{"compound": "K2Sr3Si8 (potassium strontium silicide)", "space_group": "No. 215", "system": "(100)-oriented surface", "method": "r2SCAN", "surface energy [J/m²]": 0.15}
{"compound": "(NH4)2KSiF7", "space_group": "No. 19", "method": "HSE06", "computed band gap [eV]": 8.69}
{"compound": "GaTi3O6 (gallium titanium oxide)", "space_group": "No. 2", "method": "r2SCAN+U", "remark": "the magnetic order is undecided", "net magnetic moment [μB per atom]": 0.12}
{"compound": "Y2Zr2O2N2I3F", "space_group": "No. 164", "method": "r2SCAN+rVV10", "formation energy [eV per atom]": -2.62}